| crystal | space group | system | functional | remark | result |
|---|---|---|---|---|---|
| orthorhombic HfTiNb2Si4 | Pmmm, No. 47 | - | DFT (r2SCAN) | - | formation enthalpy -0.41 eV per atom |
| orthorhombic Sc4P3S | Cmmm, No. 65 | - | r²SCAN+D3(BJ) | - | D(E) averaged from about 0.2 eV below to about 0.2 eV above EF 0.206 states/eV per atom |
| orthorhombic Hf2FeIr3 | Cmmm, No. 65 | ε_[001] = +0.75%, uniaxial | DFT (PBEsol) | - | longest Ir–neighbour distance in the first coordination sphere 2.940 Å; strain averaged over the two transverse directions -0.353 % |
| diaboleite (H4Pb2CuO4Cl2) | - | - | SCAN | doubtful: it includes the strain energy of another functional's geometry | formation enthalpy -1.18 eV per atom |